Calculated properties

InGaZnO$_4$ (amorphous, low density, 5.24 g/cm³), 13 O atoms (those within 4 Å of the defect) at an O vacancy holding one H (charge -1; as H on metal; the missing O was bonded to 2 In and 2 Zn; nearest metals Zn at 2.1 Å, In at 2.2 Å, In at 2.3 Å, Zn at 2.3 Å and Ga at 3.4 Å) by r2SCAN (remark: not checked against measurements; a learned potential made the glass; it may ionize in a larger cell; metals trap two of the electrons, and in HSE06 such forms are almost never as stable as charge +1; without the cell's charged background, about 0.2 eV higher per unit of positive charge) => mean initial-state O 1s binding-energy shift (relative to the same atoms without the defect) -0.04 eV